Computed values

When the orthorhombic YSi(010)/trirutile MgTa₂O₆(101) contact is calculated with r2SCAN+rVV10 with HSE06 band edges (remark: this method failed a lab check: a barrier's change between two metals on one substrate), the electron barrier is 0.487 eV and the hole barrier is 3.96 eV.

We ran r2SCAN+rVV10 on a film of bcc Li(110) on hexagonal AlN(101̄0) and found that its shortest distance across is 1.91 Å and its interface dipole is -0.585 eV.

We ran r2SCAN+rVV10 with HSE06 band edges on the rhombohedral Sb₂Te₃(0001)/cubic C(111) heterojunction and found that its valence offset (film less substrate) is 1.38 eV and its conduction offset (film less substrate) is -3.71 eV.

When a film of cubic V₃Sn(100) on bcc W(100) is calculated with r2SCAN+rVV10, the work of separation is 5.63 J/m², the shortest distance across is 2.57 Å and the contact potential is -0.584 eV.